Computed values

[PBEsol ΔSCF on r²SCAN geometries] Mo(110)/amorphous Al2O3/Mo(110) with an excess of 6.2 O atoms nm⁻², O atom (bonded to 1 Al at 1.76 Å and 2 Mo at 2.06 to 2.10 Å; 3.6 Å from the defect's centre; 1.9 Å into the amorphous Al2O3 from the electrode's outer plane) at interstitial C (in the electrode's outer plane) in a stack (remark: atoms' shifts narrowly missed their lab check; one small model of the interface; the stack has a lower, rebuilt form; includes a wider rearrangement of the stack; the oxide's binding energies are probably too high): core-level O 1s binding energy (from the Fermi level, calibrated to one measured line) = 530.48 eV